DFT results

According to MS-PBEl, Ni₅Zn [P6̄2m] has an electronic DOS in a window of about ±0.2 eV centered on the Fermi energy of 1.087 states/eV per atom, a spin polarization P close to the Fermi level of -63.24 % and a maximum local spin moment of 0.571 Bohr magnetons. At the MACE-MPA-0 (machine-learned potential) level, Bi₂CdMgNaRb [Pmm2] shows a lowest q = 0 optical phonon frequency ν_opt (minus sign if imaginary) of 40.46 cm-1. At the hybrid DFT (HSE06) level, As₂AuK₄Rb [R3̄m] (remark: doubtful) shows a hole effective mass mh* harmonically averaged over directions of 0.861 mₑ. At the DD-r2SCANH level, C₂H₁₂Ga₂N₂ [P2₁/c] ([001], [010] shear strain component = +1.5%) shows a calculated Eg^dir of 7.864 eV. At the DFT (PBEsol) level, CuPdTi₈Zn₂ [I4/mmm] shows a lowest q = 0 optical phonon frequency ν_opt (minus sign if imaginary) of 84.85 cm-1. At the SevenNet-l3i5 (machine-learned potential) level, O₅Tl₄W [I4] (remark: doubtful) shows a cell volume per atom of 19.4 Å^3/atom. At the PET-MAD-S 1.6 (machine-learned potential) level, Ga₆Zr₅ [Cmmm] shows a lowest q = 0 optical phonon frequency ν_opt (minus sign if imaginary) of 59.37 cm-1. According to DFT (PBEsol), GeLaPd₂Sb [P4/nmm] has a cell volume per atom of 20.5 Å^3/atom.